| crystal | space group | system | functional | remark | result |
|---|---|---|---|---|---|
| Bi3AsSe2 | C2/c | (010) surface, film thickness 13.8 Å | r²SCAN | - | density of states within about 0.2 eV of the Fermi level 0.427 states/eV per atom |
| DyOF | R-3m | - | PET-OMat-S (machine-learned potential) | - | volume 13.4 Å³/atom |
| ZrNb2Mo2 | Cmcm | - | HSE06 | - | density of states within about 0.2 eV of the Fermi level 0.947 states/eV per atom |
| Zr5TiIr2 | P-4m2 | - | GGA-PBEsol | - | energy of formation -0.46 eV/atom |
| In3Al2PAs4 | Imm2 | (100) surface, film thickness 8.3 Å | HSE06 | - | calculated smallest direct gap 1.894 eV |
| Li2US3 | C2/m | neutral Li vacancy (site 3 of 3), 36-atom cell, from the pure elements | GGA-PBEsol | - | defect formation energy 2.02 eV |
| RhPO5 | C2/c | neutral P_{i} center, 28-atom simulation cell | HISS | - | net spin moment of the cell 1 μB; largest spin moment on one atom 0.908 μB |
| BaCuBi | P-6m2 | - | r2SCAN+SOC | - | density of states within about 0.4 eV of the Fermi level 0.292 states/eV per atom |
| Ti2NbIn | Fm-3m | (110) surface, film thickness 6.9 Å | r²SCAN | - | work function 4.35 eV |
| LaPtCu4 | P-6m2 | Ag_{Pt} center, 1 out of 6 | r²SCAN | - | substitution energy 1.68 eV |
| Ba4PdAu | C2/c | (001) surface, film thickness 6.4 Å | GGA-PBEsol | - | work function 2.40 eV |
| YPdAs2 | C2/m | - | GGA-PBEsol | - | density of states within about 0.4 eV of the Fermi level 0.634 states/eV per atom |
| CaAl2Se4 | I422 | - | GGA-PBEsol | - | mean electron mass 0.37 m_e |
| Hf3VFe8 | R3m | neutral Vac_{Hf} center (next to 12 Fe, 1 Hf and 3 V), 36-atom simulation cell | r²SCAN | doubtful | mean outward shift of the defect site's first shell of neighbours -0.050 Å; largest shift of a host atom 0.192 Å |
| Hf4CoBi2 | I4/mcm | - | PET-OMat-S (machine-learned potential) | - | energy of formation -0.28 eV/atom |
| SrPtPdO6 | P312 | (11-20) surface, 5.2 Å film | mBEEF | - | ionization energy 6.79 eV |